DFT results

CCSD(T)//ωB97X-D3(BJ) predicts that gaseous PtO(OH) (name: hydroxooxoplatinum) (remark: not checked against measurements; spin-contaminated) has a vertical ionization energy of 10.54 eV, an adiabatic ionization energy of 9.49 eV, a vertical electron affinity of 2.27 eV and an adiabatic electron affinity of 2.79 eV.
PBEsol predicts that polar orthorhombic ZrO2 (space group 29) with cation-site Sc at 6.25% and compensating O vacancies on 1.56% of the O sublattice ((001) growth plane, +3% biaxial strain, disorder represented by a single quasi-random Zr30Sc2O63 supercell) (remark: not checked against measurements) has a mean static permittivity (at fixed strain) of 30.4, a static permittivity normal to the film (at fixed strain) of 31.4, a mean optical permittivity of 5.43, a static permittivity along the long axis a (at fixed strain) of 24.0, a static permittivity along b (at fixed strain) of 35.9 and a static permittivity along the polar axis c (at fixed strain) of 31.4.
ωB97X-D3(BJ) predicts that gaseous AsCl2(NCO)⁺ (doublet, cation of: dichloro(isocyanato)arsine) has a Hirshfeld spin population on the isocyanato ligand of 0.20.
ωB97M-V/SMD//B3LYP-D4 gives the intermediate in the aqueous cleavage of the Hf-O bond of Hf(OH)3-OAl(OH)2(H2O) (a cluster model of doped or mixed HfO2) by HF with H3O⁺ (3 further explicit waters, etchant at 1 mol/L, its parts already together, a path on which the metal first binds the new group; at this point: with the bond whole and a new group other than water on the metal) a Hf-O Wiberg bond order (bond to the leaving group) of 0.42, an intrinsic atomic orbital charge on the central Hf of 1.83 e, an intrinsic atomic orbital charge on the leaving O of -0.85 e and a Hf-F Wiberg bond order (new bond) of 0.70.
HSE06 gives the complex formed by chlorine substituting for carbon and a hydrogen interstitial defect (Cl_C–H_i) in 4H-silicon carbide (P6_3mc) (most stable geometry for each charge state) (remark: not checked against measurements) a change in formation energy at a hydrostatic volume change of -1.5% (charge +1, Fermi level at the valence band top) of 313 meV, a change in formation energy at a hydrostatic volume change of +1.5% (charge +1, Fermi level at the valence band top) of -308 meV, a change in formation energy at -2% biaxial strain in the (001) plane (charge +1, Fermi level at the valence band top) of 807 meV, a change in formation energy at +2% biaxial strain in the (001) plane (charge +1, Fermi level at the valence band top) of -680 meV, a change in formation energy at -1% strain under uniaxial stress along [100] in the most favourable orientation (charge +1, Fermi level at the valence band top) of 205 meV and a change in formation energy at +1% strain under uniaxial stress along [100] in the most favourable orientation (charge +1, Fermi level at the valence band top) of -122 meV.
PBEsol gives polar orthorhombic Hf0.5Zr0.5O2 with Ti substituting for 25% of the cations (stress-free, one Hf12Zr12Ti8O64 SQS, homogeneous ferroelectric reversal along the tetragonal-mediated path) (remark: the same calculation in r2SCAN+rVV10 missed its lab check; the tetragonal structure is no minimum here, so the path may pass by others; real films switch at far lower fields) an intrinsic coercive field from the path's steepest slope (forward) of 10.5 MV/cm and an intrinsic coercive field from the path's steepest slope (backward) of 6.2 MV/cm.
r2SCAN-D4//PBE0-D3(BJ) gives the gas-phase reaction MoOI4 → MoOI3 + I a bond dissociation enthalpy at 298 K of 87.6 kJ/mol.
r2SCAN+rVV10 predicts that nitrogen-doped t-ZrO2 (P42/nmc), anion-site dopant fraction 3.12%, compensating oxygen-vacancy fraction 1.56% of O sites (coherent with the polar phase's (111) plane at +2% biaxial strain, in its own energetically preferred orientation, Zr32O61N2 simulation cell) (remark: this method missed its lab check; the tetragonal cell is distorted, and is tetragonal only on average; functionals disagree widely) has a mean static permittivity (at fixed strain) of 69.8, a static permittivity normal to the film (at fixed strain, with its fourfold axis at about 55° to the film's normal) of 30.0, a lowest principal static permittivity (at fixed strain) of 19.6, a middle principal static permittivity (at fixed strain) of 37.2 and a highest principal static permittivity (at fixed strain) of 152.6.
B3LYP-D4/C-PCM gives the second transition state in the aqueous oxidation of the Si-Si bond of Si(OH)3-SiH3 (a cluster model of silicon) by HO2⁻ (3 further explicit waters, etchant at 1 mol/L, multistep oxidation; at this point: Si-O forms, Si-Si breaks, O-O breaks and H transfer) a Si-Si distance (bond to the leaving group) of 2.498 Å and a magnitude of the imaginary frequency of 400 cm-1.
r2SCAN+rVV10 predicts that the reaction Si-C + NH3 → Si-NH2 + H-C of one molecule with one Si-C bond in hydrogenated amorphous silicon carbonitride (SiCN:H) with 21% H (modelled as Si46N32C26H28) (at one 1.91 Å bond picked as typical, with the attacked Si bonded to 2 N and 2 C, and the leaving C to 4 Si at angles of 98°, 118° and 137° to the bond, before the molecule comes) (remark: the glass is a bond-switching model) has a Bader charge of the attacked Si of 2.79 e and a Bader charge of the leaving C of -2.70 e.
r2SCAN ΔSCF predicts that the complex formed by a fluorine interstitial defect and a fluorine interstitial defect (F_i–F_i) in monoclinic hafnium oxide (charge -2, atom: Hf with 7 O at 2.05 to 2.30 Å and 1 F at 2.14 Å, 2.1 Å from the defect) (remark: such values missed their lab check, which had only other elements; the frozen core may make Hf's shifts 10 to 20% too large) has a core-level Hf 4f binding-energy shift (relative to the perfect crystal) of -0.38 eV, an initial-state part of the Hf 4f shift (relative to the perfect crystal) of -0.36 eV and a final-state (screening) part of the Hf 4f shift (relative to the perfect crystal) of -0.02 eV.
ωB97M-V//ωB97X-D3(BJ) predicts that gaseous Hf(OMe)4(CO) (name: carbonyltetramethoxohafnium) has a O 2p share of the orbital emptied by vertical ionization of 79 %, a H 1s share of the orbital emptied by vertical ionization of 14 %, a C 2p share of the orbital emptied by vertical ionization of 6 % and a root-mean-square radius of the orbital emptied by vertical ionization of 2.3 Å.